DFT results

Crystal	Theory	Remark	Result
junction between β-In0.25Al0.75GaO3 and β-Al1.5In0.25Ga0.25O3 on β-Al1.25Ga0.75O3(010)	a dielectric-dependent hybrid + SOC	this method failed a lab check: barrier for holes	valence band lineup (β-In0.25Al0.75GaO3 measured from β-Al1.5In0.25Ga0.25O3) 0.257 eV
Sm on AlAs (110)	r2SCAN with HSE06 band edges	this method failed a lab check: a barrier's change between two contacts on one III–V crystal; this method failed a lab check: a barrier's change between two nitrides or other such compounds on Si or Ge; 4f levels left out	electron barrier height 0.52 eV; hole barrier height 1.47 eV
cubic CsAu (110)/hexagonal CdS (11-20)	r2SCAN+rVV10	-	work of separation 0.46 J/m2; minimum interfacial distance 2.80 Å; interfacial dipole energy -1.80 eV
Gd3Si5 on GaSb (001)	r2SCAN	-	specific interface energy γi 0.28 J/m2
2D heterostructure SnS/CdI2	HSE06 with r2SCAN's spin-orbit shift	-	theoretical bandgap of CdI2 3.116 eV; theoretical bandgap of SnS 2.126 eV
CoSn2 on 3C-SiC(110)	r2SCAN with HSE06 band edges	this method failed its lab check	electron barrier height 0.62 eV; hole barrier height 1.60 eV
TaNi2Ga on 3C-SiC (110)	r2SCAN with HSE06 band edges	this method failed its lab check	electron barrier height 0.79 eV; hole barrier height 1.44 eV
Ni (001)/diamond-type C (110)	r2SCAN+rVV10	-	separation between the metal and substrate slabs 1.66 Å
junction between ZnSe and Hg0.375Zn0.5Cd0.125S on GaAs(001)	HSE06 + SOC	-	conduction band lineup (Hg0.375Zn0.5Cd0.125S measured from ZnSe) -0.899 eV; valence band lineup (ZnSe measured from Hg0.375Zn0.5Cd0.125S) 0.354 eV; theoretical bandgap of ZnSe 2.318 eV; theoretical bandgap of Hg0.375Zn0.5Cd0.125S 1.774 eV
cubic RhSi (110)/cubic CdTe (110)	r2SCAN+rVV10	this method failed a lab check: work of separation	work of separation 0.93 J/m2
Ir (111)/O-terminated PtCoO2 (0001)	r2SCAN+rVV10	-	work of separation 3.10 J/m2; W_adh (upper limit 2 × metal surface energy) 3.10 J/m2; equilibrium contact angle 86 deg; separation between the metal and substrate slabs 2.01 Å
cubic PbS (111)/monoclinic Bi2Se3O10 (100)	r2SCAN+rVV10 with HSE06 band edges	-	valence band lineup (PbS measured from Bi2Se3O10) 4.30 eV